At the DFT (PBE) level, a lead atom occupying a magnesium lattice site (Pb_{Mg}) in Mg₂InSn [Cmmm, No. 65] (dopant: Pb, 6.25%) (remark: doubtful: the k-mesh, or the interpolation on it, may be too coarse) shows a density of states within about 0.4 eV of the Fermi level of 0.420 states/eV per atom.
According to DFT (LDA), LiFeP [P4/nmm] has a density of states within about 0.4 eV of the Fermi level of 0.548 states/eV per atom.
According to SCAN, the (100) face of BaBiO₂Br [I4mm, No. 107] (film 4.1 angstroms in thickness) has an ionization energy of 5.75 eV.
At the DFT (PBE) level, the (100) face of InGaAlAs₃ [Imm2, No. 44] (film 8.3 angstroms in thickness) shows a mean distance to the nearest neighbour of 2.508 Å, a distance between the film's outermost nuclei of 6.863 Å and a shortest distance between two atoms of 2.456 Å.
According to DFT (PBE), a neutral carbon vacancy (V_{C}) (site 1 of 4) in ordered Ta₀.₈₇₅Nb₀.₁₂₅C [C2/m, No. 12] (relative to the pure elements, supercell of 32 atoms) has a formation energy of 0.43 eV.
At the DFT (PBE) level, B₄AlSb₃As₂ [Imm2, No. 44] (remark: doubtful) shows a density of states within about 0.4 eV of the Fermi level of 0.072 states/eV per atom.
At the PBE+D3(BJ) level, a neutral magnesium vacancy (V_{Mg}) in MgGaAlO₄ [Imma, No. 74] (relative to the pure elements, supercell of 28 atoms) (remark: doubtful: it includes the strain energy of another functional's geometry) shows a formation energy of 9.09 eV.
According to DFT (PBE), the (010) face of TaWN₂ [Pmc2₁, No. 26] (film 5.8 angstroms in thickness) has a density of states within about 0.2 eV of the Fermi level of 0.594 states/eV per atom.
At the EAM (force field) level, the (110) face of MoSi2-type FeAl₂ [I4/mmm, No. 139] (film 10.5 angstroms in thickness) shows a surface energy of 1.09 J/m2.
At the DFT (PBE) level, the (112̄0) face of ordered Ga₀.₅Al₀.₅Sb [R3m, No. 160] (film 6.6 angstroms in thickness) shows a surface energy of 0.52 J/m2.
According to PBE+D3(BJ), the (0001) face of K₂O [P3̄, No. 147] (film 4.5 angstroms in thickness) (remark: doubtful: it includes the strain energy of another functional's geometry) has a surface energy of 0.20 J/m2.
According to DFT (PBE), NbPbS₂ [P6₃/mmc, No. 194] has a density of states within about 0.4 eV of the Fermi level of 0.331 states/eV per atom.
According to DFT (PBEsol), Ge substituting for Ga in ScInGa2O6 [P-3m1] (1 in 6) has a computed widest gap near the Fermi level of 1.854 eV and a computed gap between filled and empty levels of 0.000 eV.
At the PBE+D3(BJ) level, an arsenic atom occupying a sulfur lattice site (As_{S}) in ordered AlSe₀.₇₅S₀.₂₅ [P3m1, No. 156] (dopant: As, 25%) shows a lattice constant a of 3.719 Å, a lattice constant c of 15.96 Å, a mean distance from the doped site to its 3 nearest neighbours of 2.412 Å and a change in volume per atom of 0.558 %.
According to DFT (PBE), the (100) face of anatase HfO₂ [I4₁/amd, No. 141] (film 8.0 angstroms in thickness) has a surface energy of 0.98 J/m2.
At the rev-vdW-DF2 level, a beryllium atom occupying a boron lattice site (Be_{B}) (site 1 of 2) in BN [P6̄m2, No. 187] (substitution level 1/18) shows a substitution energy of 3.18 eV.